Simulation summary

| Compound | Case | Functional | Remark | Gallium 2p initial-state chemical shift in binding energy, referenced to the perfect lattice and averaged over the 2 atoms in the lower-valued of 2 distinct sets lying 3.1 Å from the centre of the defect [eV] | Mean Ga 2p BE shift vs. defect-free bulk in the initial-state approximation (2 atoms 3.1 Å from the defect centre, higher-valued of 2 groups at this distance) [eV] | Initial-state Ga 2p core-level binding energy shift relative to the pristine crystal for an atom 3.3 Å from the defect center [eV] | Gallium 2p initial-state chemical shift in binding energy, referenced to the perfect lattice and averaged over the 2 atoms in the lower-valued of 2 distinct sets lying 3.4 Å from the centre of the defect [eV] | Mean Ga 2p BE shift vs. defect-free bulk in the initial-state approximation (2 atoms 3.4 Å from the defect centre, higher-valued of 2 groups at this distance) [eV] |
|---|---|---|---|---|---|---|---|---|
| monoclinic Ga2O3 | point defect Rh(Ga), 0 charge state, on the gallium site with 6 oxygen neighbors between 1.94 and 2.07 Å | r2SCAN | such values missed their lab check, which had only other elements | -0.06 | 0.01 | 0.01 | -0.08 | -0.01 |